DFT results

r²SCAN predicts that diffusion of the Al vacancy along the coincidence interface of Al-terminated θ-CuAl2(001) with Ti(0001) (near-coincidence match 3:15, rotated through 15°, Ti layer strained in plane by 0.1% and -3.6%) (remark: this method missed its lab check; an idealized interface; metastable, as the host can rebuild around the defect; the host has moments that may be an artifact; not relaxed in its magnetic state; the interface was relaxed in a higher electronic state) has a migration activation energy Ea,m parallel to [010] of 1.04 eV, a migration activation energy Ea,m parallel to [-100] of 1.04 eV, a lowest-direction migration energy relative to bulk of 0.49 eV and a migration barrier in the easiest direction minus the bulk's, plus the segregation energy of -0.08 eV.
r2SCAN-D4//ωB97X-D3(BJ) gives the gas-phase dissociative ionization e⁻ + SiMe(NH2) → Si(NH2)⁺ + CH3 + 2 e⁻ (remark: not checked against measurements) a thermodynamic threshold energy at 0 K of 9.88 eV.
rev-vdW-DF2 gives the reaction CH3CH* → CH3C* + H* on Sc/Si-terminated ScSi(010) (axes c < a < b) (remark: this method missed its lab check) an intrinsic activation energy of the surface step, from the adsorbed reactant of 0.82 eV.
r2SCAN + T-matrix and Boltzmann transport gives Mg on Ga's site in beta-Ga2O3 (C2/m) (octahedral Ga site, charge -1, no free-carrier scattering, 1e20 defects/cm³) (remark: this method missed its lab check on dopants that give free carriers; the defect's scattering is probably a little low; the longest shear waves are probably too slow) an average rate of phonon scattering by defects at 1 THz of 0.057 ns⁻¹.
r2SCAN+rVV10 gives a shorted capacitor of polar (Pca21) Hf0.5Zr0.5O2 (111) between W-ended WN(0001) electrodes (6 cation planes thick, ordered alloy, NiAs-type WN strained to fit the film, abrupt single-domain model, polarization counted from cubic fluorite, at the interface that the polarization points away from) (remark: not checked against measurements) an out-of-plane separation Δz between the film's outermost cations and the electrode's terminating plane of 2.86 Å, a vertical buckling in the electrode's terminating layer at the interface of 0.24 Å, a net charge of the nearer electrode half by Bader partitioning, normalised to interface area of 2.40 e/nm², an avg. Bader charge, outermost film O of -1.27 e and a greatest out-of-plane protrusion of the film's O atoms past its interfacial cation layer of 1.21 Å.
binary-encounter-Bethe (BEB) theory on Hartree-Fock orbitals with an ωB97M-V threshold gives gaseous MgCl(OMe) (name: chloro(methoxo)magnesium) (remark: not checked against measurements) an electron-impact ionization rate constant (Maxwellian EEDF, Te = 2 eV) of 2.8e-16 m³/s, an electron-impact ionization rate constant (Maxwellian EEDF, Te = 3 eV) of 2.3e-15 m³/s, an electron-impact ionization rate constant (Maxwellian EEDF, Te = 5 eV) of 1.5e-14 m³/s and an electron-impact ionization rate constant (Maxwellian EEDF, Te = 10 eV) of 7.6e-14 m³/s.
B3LYP-D4/C-PCM gives the first transition state in the aqueous oxidation of the Si-Ge bond of SiH2F-GeH3 (a cluster model of SiGe) by peracetic acid (3 further explicit waters, etchant at 1 mol/L, multistep oxidation; at this point: Si-O forms and H transfer) a r(Si–Ge_leaving) of 2.403 Å, a magnitude of the imaginary vibrational frequency of 362 cm^-1, an interatomic distance r(Si-O) for the developing bond of 2.072 Å and a ∠(forming bond, bond to LG) of 82 deg.
r²SCAN gives an O atom (bonded to 3 Zn; 2.78 Å from the defect) at an O vacancy holding one H (charge -1; as H on metal; the missing O was bonded to 4 Zn; nearest metals Zn at 1.8 Å, Zn at 1.9 Å, Zn at 2.2 Å, Zn at 2.8 Å and Zn at 3.4 Å) in amorphous In-Zn oxide (In:Zn = 1:5) (remark: such values missed their lab check; a learned potential made the glass; it may ionize in a larger cell; metals trap two of the electrons, and in HSE06 such forms are almost never as stable as charge +1) a ¹⁷O C_Q of 3.12 MHz and an EFG asymmetry parameter η of 0.34.